r2SCAN+rVV10 run on BaIn4 in I4/mmm finished: heat of formation = -0.52 eV atom⁻¹
LDA run on L12 ScIn3 finished: heat of formation = -0.40 eV atom⁻¹
r2SCAN run on La2Si in I4/mmm finished: heat of formation = -0.48 eV atom⁻¹
r2SCAN run on SrPd6Al4 in P-6m2 finished: heat of formation = -0.83 eV atom⁻¹
r2SCAN run on HfWRe in Cmcm, spin-restricted finished: heat of formation = -0.27 eV atom⁻¹
r2SCAN run on LaYO2(O2) in P21/m finished: heat of formation = -3.04 eV atom⁻¹
PBEsol run on TaFeGe in Pnma finished: heat of formation = -0.39 eV atom⁻¹
r2SCAN run on Ni2As in P-62m finished: heat of formation = -0.21 eV atom⁻¹
r2SCAN run on LaRh6Sb4 in P-6m2 finished: heat of formation = -0.66 eV atom⁻¹
r2SCAN run on AgCu7Ga8O16 in P1 finished: heat of formation = -1.33 eV atom⁻¹
r2SCAN run on Zr3GeN2 in P63/mmc finished: heat of formation = -1.49 eV atom⁻¹
r2SCAN+rVV10 run on La4Se7S in P1 finished: heat of formation = -2.06 eV atom⁻¹